Simulation summary

With HSE, we obtain for N migration by the interstitial mechanism in hexagonal La2O3 (P-3m1) (path: the lowest for long-range travel within one plane, charge -3) (remark: not checked against measurements) a lowest eigenvalue of the saddle-point elastic dipole tensor relative to the orientation-averaged ground state (positive for lattice expansion) of 3.8 eV, a ΔP2 (ΔP1 ≤ ΔP2 ≤ ΔP3), principal values of the saddle-point elastic dipole minus the orientation-averaged ground-state dipole, positive = expansive of 11.9 eV and a largest principal value of the saddle-point elastic dipole tensor relative to the orientationally averaged ground-state dipole tensor (positive for lattice expansion) of 19.1 eV.
With transition-state theory with Eckart tunneling on ωB97M-V//ωB97X-D3(BJ), we obtain for the gas-phase formation of SiH₂Cl₂ and SiH₃SiH₂Cl from SiHCl₃ and Si₂H₆ via ligand exchange (remark: not checked against measurements) a log10(k∞/k_coll) at 100 °C of -29.9, a log10(k∞/k_coll) at 200 °C of -24.5, a log10(k∞/k_coll) at 300 °C of -21.1 and a log10(k∞/k_coll) at 400 °C of -18.6.
Calculations on an O atom (neighbours Zn at 1.92 Å (which has 3 O), Zn at 1.97 Å (4 O), Zn at 2.13 Å (4 O), Zn at 2.18 Å (5 O); 2.4 Å from the defect) at an O vacancy (charge +1; the missing O was bonded to 1 Ga and 2 Zn; nearest metals Ga at 1.8 Å, Zn at 1.8 Å, Zn at 1.8 Å, Zn at 3.1 Å and Zn at 3.4 Å) in Ga-Zn-O in the amorphous phase (Ga:Zn at. ratio 1:5) with LAK on r2SCAN geometries (remark: a learned potential made the glass; this form is never the stable one in HSE06) yield a s-orbital spin population in the atom's PAW sphere of 0.006 electrons and a np↑ − np↓ within the atomic PAW sphere of 0.057 electrons.
Calculations on a C atom (in C9H24N3Zr; bonded to 2 H, N and C; C-N 1.47 Å, C-C 1.53 Å) of reacted Zr(NEtMe)4 (split into C9H24N3Zr (on O and Si) and C3H8N (on Si)) on dehydrated a-SiO₂ surface carrying free OH groups (1.4 per nm²) alongside strained, exposed Si atoms (adsorption density 0.69 nm⁻²) with PBEsol ΔSCF on r2SCAN+rVV10 geometries (remark: its lab check passed, but had no case like this; one small patch, and a learned potential made the glass; the surface is metastable, as it has a lower form; other products may be lower) yield a C 1s BE (vs. E_vac of the adsorbate-free surface, one-point calibration to experiment) of 290.40 eV.
Calculations on an O atom (neighbours In at 2.14 Å (which has 6 O), In at 2.20 Å (5 O), In at 2.21 Å (6 O)) in amorphous In-Ga-Zn oxide (In:Ga:Zn = 5:1:6) (defect-free, quenched sample 2, 1 eV broadening, energy scale calibrated to ZnO's measured peak) with LAK with a full core hole on r2SCAN geometries (remark: such values missed their lab check; a learned potential made the glass) yield a photon energy at which the O K-edge absorption cross section first reaches 0.25 Mb of 531.08 eV, a centre of gravity of the oxygen K-edge X-ray absorption spectrum over 528–548 eV of 538.07 eV, a location of the 1st of 2 maxima in the O K-edge absorption cross-section of 532.9 eV and an O K-edge NEXAFS peak energy (2nd peak out of 2) of 537.3 eV.
Calculations on a Ga atom (bonded to 5 O; 2.96 Å from the defect) at an O vacancy holding one H (charge +1; as H on metal; the missing O was bonded to 3 Ga; nearest metals Ga at 1.8 Å, Ga at 1.9 Å, Ga at 2.4 Å, Ga at 3.3 Å and Ga at 3.6 Å) in Ga₂O₃ in the amorphous phase with LAK on r2SCAN geometries (remark: such values missed their lab check; a learned potential made the glass) yield a quadrupole interaction constant C_Q of the ⁷¹Ga nucleus of 13.6 MHz.
With PBEsol + Kubo-Greenwood, we obtain for randomly distributed Al vacancies in AlRh (Pm3̄m, No. 221) (concentration 6% on the aluminum sublattice, 2.8 per 100 sites overall, frozen ions, orientationally averaged) (remark: not checked against measurements; the extrapolation to zero broadening is over 20% unsure) a residual (zero-temperature) resistivity of 11.7 micro-ohm cm and a concentration-normalised residual resistivity of the defects of 4.1 μΩ cm per % of sites.
With LAK, we obtain for In₄IrSr (Pmma, No. 51) (crystal structure from r²SCAN, cell edges b, c, a in order of increasing length) a ρ₀λ product along a (constant mean free path approximation) of 37.3 ×10⁻¹⁶ Ω m², a b-axis ρ₀λ figure of merit in the constant-mean-free-path approximation of 21.2 ×10⁻¹⁶ Ω m², a product of bulk resistivity and electron mean free path for current along c, with constant mean free path of 39.3 ×10⁻¹⁶ Ω m² and a ratio λ/⟨σ⟩ of mean free path to direction-averaged conductivity (constant λ) of 30.2 ×10⁻¹⁶ Ω m².
Calculations on a bilayer of WSSe (Se-W-S from the bottom) on MoSSe (S-Mo-Se from the bottom) in AbA BaB stacking (stacking written from the bottom layer up, anion sites capitalized, lattice mismatch fully accommodated by strain) with optB86b-vdW (remark: not checked against measurements) yield a VBM relative to the vacuum level above of -5.900 eV and a conduction band edge Ec relative to the vacuum level on the upper side of -4.597 eV.
With r²SCAN, we obtain for an O atom (neighbours Ga at 1.80 Å (which has 4 O), Ga at 1.84 Å (3 O), Zn at 1.97 Å (4 O); 3.05 Å from the defect) at an O vacancy (charge +1; the missing O was bonded to 1 In, 1 Ga and 1 Zn; nearest metals Ga at 1.9 Å, Zn at 2.5 Å, In at 2.6 Å, In at 3.1 Å and Ga at 3.4 Å) in a-In–Ga–Zn–O with cation ratio In:Ga:Zn = 3:2:1 (remark: a learned potential made the glass; it may ionize in a larger cell; this form is never the stable one in HSE06) a s-orbital spin population in the atom's PAW sphere of 0.005 electrons and a np↑ − np↓ within the atomic PAW sphere of 0.038 electrons.
Calculations on an isolated system of one neutral argon atom and one neutral rubidium atom (lowest-energy spin-unrestricted solution found) with scalar-relativistic r2SCAN yield a net number of unpaired electrons at 0.5 Å of 1, a net number of unpaired electrons at 0.6 Å of 1, a net number of unpaired electrons at 0.7 Å of 1, a net number of unpaired electrons at 0.8 Å of 1, a net number of unpaired electrons at 0.9 Å of 1 and a net number of unpaired electrons at 1 Å of 3.
Calculations on the reaction N2* → 2 N* on Si-terminated C49-TiSi2(021) (axes a < c < b) with RPBE//rev-vdW-DF2 (remark: not checked against measurements) yield a surface reaction energy ΔE, each adsorbate in its own cell of -2.18 eV.
Calculations on the reaction Si3H8(g) → Si2H5* + SiH3* (dissociative adsorption) at the two atoms of one dimer (bare Ge and bare Ge) on Ge(001)-(2×1) with all other surface sites capped by Cl (surface cell area 2.56 nm²) with r2SCAN+rVV10 (remark: this method missed its lab check on barriers; one fragment hasn't reached its own site) yield an activation energy from the adsorbed state of 0.30 eV, a relative energy of the transition state (zero = separated reactants) of -0.60 eV and an overall kinetic barrier (largest cumulative energy climb between any state and a later one) of 0.30 eV.
Calculations on a cluster of 4 Ta atoms on the bare monoclinic HfO₂(1̄11) surface (unreacted with the surface) with r2SCAN+rVV10 (remark: this method missed its lab check) yield an energy of the heaped or upright form less the flat-lying form of 0.38 eV.
With HSE, we obtain for interstitial H next to interstitial H in rutile TiO2 (P42/mnm) (charge 0, spin 1, about C1 symmetry, nucleus: Ti with 6 O at 1.98 to 2.04 Å, with the most spin) (remark: hardly checked against measurements for such a metal; much of the isotropic part may be the PAW potential's error; the orbital term is left out, and may be large) an isotropic HFCC of titanium-47 of 15.2 MHz.
With r²SCAN, we obtain for an O atom (bonded to 1 In, 1 Ga and 1 Zn; 3.80 Å from the defect) at interstitial H (charge +1; as a hydroxyl; nearest metals Zn at 2.4 Å, Zn at 2.4 Å, Ga at 2.7 Å, In at 2.9 Å and Zn at 3.4 Å) in reduced-density amorphous InGaZnO₄ (ρ = 4.75 g cm⁻³) (remark: such values missed their lab check; a learned potential made the glass) a ¹⁷O quadrupolar coupling constant C_Q of 4.47 MHz and a quadrupolar asymmetry parameter ηQ of 0.69.